DFT results

With GGA-PBEsol, we obtain for K2PbSnGeTe4 [Cm] a median of the energy distribution of optical transitions of 2.827 eV and an orientationally averaged effective hole mass (harmonic average) of 0.258 mₑ.
With WC, we obtain for L10 AuCu [No. 123] (remark: doubtful) an average band velocity magnitude at E_F of 9.334 10⁵ m/s.